Mo2Na2O7 (C2/m, #12), (110) surface by r2SCAN => ionisation energy 7.84 eV
O12Sr4Ta3Ti (Cmmm, #65), (310) surface by r2SCAN => γ_surf 1.38 J/m2
Ni5O8 (R-3m, #166), temperature: 300 by Boltzmann equation in r²SCAN+U => r2SCAN+U average phonon linewidth-to-frequency ratio at 300 K 0.7 %, off-diagonal share of the phonon thermal conductivity at 300 K in an r2SCAN+U BTE calculation 1.09 %
ClH2NZn (I4mm, #107) by r2SCAN => shear modulus G 6.5 GPa, Young's modulus 16.9 GPa
BF7S (P2_13, #198), spin polarization neglected by r²SCAN+rVV10 => formation energy per atom -2.35 eV/atom; vs experiment: BF7S (phase not stated): formation enthalpy = -2025 kJ/mol (298 K)
cubic perovskite PbMoO3 (Pm-3m) by r2SCAN => maximum atomic magnetic moment μ_max 0.84 Bohr magnetons, magnetization 0.00 T, abs((N_↑ − N_↓)/(N_↑ + N_↓)) at E_F 0.00 %, lowest energy among non-FM spin configurations, referenced to FM -145 meV per magnetic atom
F6KOs (R-3, #148) by PBE0 (remark: the magnetic order is undecided) => net spin moment 0.00 μB/atom
Al5HfSiZr (Imm2, #44) by r2SCAN => shear modulus G 88 GPa, Young's modulus 209 GPa
HfOZr (P31m, #157) by r2SCAN => cell volume per atom 15.6 Å³ per atom
Ba2O6PoZr (Fm-3m, #225) by r²SCAN with independent particles and HSE06's gap, at long wavelengths => static birefringence Δn (IPA) 0.000, index of refraction n(λ → ∞) at the independent-particle level 2.18
B2O5Ti (Amm2, #38), (100) surface by r2SCAN => ionisation energy 8.05 eV
CaN5OTa3 (Ama2, #40), (100) surface by r2SCAN (remark: may be polar) => γ_surf 1.42 J/m2